DFT results

HfSSe (space group C2/m), isolated sheet, 2-layer slab by r²SCAN+D3(BJ) → E_vac − E_CBM 5.1 eV